Simulation summary

## tetragonal NbW$_2$Mo$_5$ (No. 139), neutral Nb on the W site (NbW), periodic cell with 32 atoms
r²SCAN results
D(E) averaged from about 0.4 eV below to about 0.4 eV above E$_F$: 0.460 states/eV per atom

## orthorhombic BaSrAl$_2$ (No. 63)
LDA results
V/N: 35 Å³ per atom